Calculated properties

- amorphous In-Ga mixed oxide with a molar In-to-Ga ratio of 2:1, O atom (bonded to 4 In; 3.98 Å from the defect) at interstitial H (charge +1; as a hydroxyl; nearest metals In at 2.3 Å, In at 2.5 Å, In at 2.8 Å, In at 2.8 Å and In at 2.8 Å): LAK on r²SCAN geometries (remark: such values missed their lab check; a learned potential made the glass) quadrupole coupling C_Q of ¹⁷O 1.09 MHz
- amorphous In-Zn oxide (In:Zn = 1:3), O atom (bonded to 4 Zn; 2.89 Å from the defect) at an O vacancy holding two H (charge 0; as two H on metals; the missing O was bonded to 4 Zn; nearest metals Zn at 1.7 Å, Zn at 2.0 Å, Zn at 2.5 Å, Zn at 3.1 Å and Zn at 3.4 Å): r²SCAN (remark: such values missed their lab check; a learned potential made the glass; includes a lasting rearrangement of the glass) quadrupole coupling C_Q of ¹⁷O 1.73 MHz, field-gradient asymmetry η 0.60
- amorphous In-Ga-Zn oxide (In:Ga:Zn = 3:1:2), O atom (bonded to 3 In and 1 Zn; 3.53 Å from the defect) at interstitial H (charge -1; as a hydroxyl; nearest metals Ga at 2.3 Å, In at 2.6 Å, In at 2.8 Å, In at 2.8 Å and Ga at 3.0 Å): HSE06 on r²SCAN geometries (remark: such values missed their lab check; a learned potential made the glass; it may ionize in a larger cell; metals trap two of the electrons, and in HSE06 such forms are almost never as stable as charge +1) quadrupole coupling C_Q of ¹⁷O -1.54 MHz
- amorphous multicomponent oxide with In, Ga and Zn cations in a mole ratio of 1:4:1, O atom (bonded to 3 Ga; 3.48 Å from the defect) at interstitial H (charge -1; as a hydroxyl; nearest metals Ga at 2.4 Å, Ga at 2.5 Å, In at 2.5 Å, Ga at 3.3 Å and Ga at 3.5 Å): HSE06 on r²SCAN geometries (remark: such values missed their lab check; a learned potential made the glass; the structure isn't a minimum in HSE06; metals trap two of the electrons, and in HSE06 such forms are almost never as stable as charge +1; includes a lasting rearrangement of the glass) quadrupole coupling C_Q of ¹⁷O 6.60 MHz